DFT results

Measurements on HgTe (F-43m) find a cohesive energy of 1.64 eV per atom. Measurements on HgTe (zincblende, F-43m) find a density of 8.12 g/cm³ (calculated from unit cell). DFT (r2SCAN) predicts that cinnabar-type mercury telluride has a density ρ of 8.32 g/cm3, a formation energy ΔE$_{cp}$ relative to the most competing phases of 34 meV per atom and an E$_{coh}$ of 1.53 eV atom⁻¹.

DFT (r2SCAN) gives a tetragonal SnCd$_{2}$Gd(1 1 1) slab in P4/mmm, tetragonal a specific surface energy of 0.9 J/m².

DFT (r2SCAN) gives a trigonal V$_{2}$TbK$_{2}$RbO$_{8}$(0001) slab in P-3m1, trigonal (remark: may be polar) a specific surface energy of 0.8 J/m².

DFT (r2SCAN) predicts that an orthorhombic InPdBa(2 1 0) slab in Pbcm, orthorhombic has a specific surface energy of 0.6 J/m².

DFT (r2SCAN) predicts that Cu2ZnSiS4 in Pc has a formation energy from the elements of -0.7 eV atom⁻¹.

DFT (r2SCAN) gives the (103) surface of Ta8Nb3W2 in P-1 a WF of 4.8 eV.

r2SCAN+U gives tetragonal Mo$_{2}$SrO$_{4}$ in I4$_{1}$/amd, tetragonal a net magnetic moment μ of 0.0 μB/atom.

the study of doping limits (r2SCAN, against HSE06's band edges) gives CuZn3InS5 in P1 an n-type doping limit (E$_{CBM}$ − E$_{F}$) of 0.637 eV and a p-type doping limit above the VBM of 0.52 eV.